Formula  Space group  System  Method  Debye temperature (elastic) [K]
Hf2Zr2CN3  C2/m, no. 12  2/2 superlattice  PET-OMAD-S (machine-learned potential)  549.6
TiVGe2  Immm, no. 71  -  PET-OMat-S (machine-learned potential)  333.0